DFT results

According to r2SCAN+D3(BJ), C24H28N2O4 (C2/c) (at 3 GPa) has a longest distance from H to its first shell of neighbours of 1.090 Å and a change in volume of -13.87 %.
According to DFT (PBEsol), ordered Ta0.5Nb0.5Al3 (Cmmm) has an energy of formation of -0.38 eV per atom.